Simulation summary

With r2SCAN+rVV10, we obtain for 2H-LiTaS2 [P63/mmc, no. 194] a shear modulus of 65 GPa and a Young's modulus of 158 GPa.
Calculations on BeAl7Ta16O48 [Cmmm] with r²SCAN yield a shear modulus of 127 GPa and a Young's modulus of 327 GPa.
Calculations on triclinic (As4S5)(S8)3 [P1, no. 1] with r2SCAN+rVV10 yield a shear modulus of 2 GPa and a Young's modulus of 7 GPa.
Calculations on orthorhombic SiB2O5 [P212121, no. 19] with r²SCAN yield a shear modulus of 116 GPa and a Young's modulus of 280 GPa.
Calculations on M'-dysprosium tantalate with r²SCAN yield a shear modulus of 79 GPa and a Young's modulus of 204 GPa. In experiments on DyTaO4 (phase not stated), the Young's modulus is 135.45 GPa.
Calculations on orthorhombic Mg2VO5 [Pnnm, no. 58] with r2SCAN+U yield a shear modulus of 39 GPa and a Young's modulus of 102 GPa.
Calculations on YCo2B2 [I4/mmm] with r²SCAN yield a shear modulus of 114 GPa and a Young's modulus of 275 GPa.
Calculations on tetragonal BaAu3Ga4 [P4/mmm, no. 123] with r²SCAN yield a shear modulus of 22 GPa and a Young's modulus of 61 GPa.
Calculations on tetragonal ordered Ba0.5Sr0.5ZrNbGeO [P4/nmm, no. 129] with r²SCAN yield a shear modulus of 54 GPa and a Young's modulus of 140 GPa.
Calculations on ThMo2 [Fd-3m] with GGA-PBEsol yield a shear modulus of 27 GPa and a Young's modulus of 77 GPa.
Calculations on MnPt3Se7 [P-3] with r2SCAN+rVV10 yield a shear modulus of 29 GPa and a Young's modulus of 73 GPa.
Calculations on cubic NaSrTaSiO6 [F-43m, no. 216] with r²SCAN yield a shear modulus of 138 GPa and a Young's modulus of 344 GPa.
With r²SCAN, we obtain for Na2CdGeO4 [I-42m] a shear modulus of 24.5 GPa and a Young's modulus of 66.7 GPa.
With r²SCAN, we obtain for monoclinic lanthanum vanadate [P21/c, no. 14] a shear modulus of 43 GPa and a Young's modulus of 112 GPa.
Calculations on rhombohedral Ca7Ta8O27 [R3m, no. 160] with r²SCAN yield a shear modulus of 96 GPa and a Young's modulus of 238 GPa.
Calculations on orthorhombic LaCu4Al [Cmmm, no. 65] with r²SCAN yield a shear modulus of 44 GPa and a Young's modulus of 115 GPa.